Computed values

At the PBE0-D3(BJ) level, gaseous ReCl (remark: a ground state's spin is unsure) shows an energy of the septet relative to the quintet of -19.3 kJ/mol.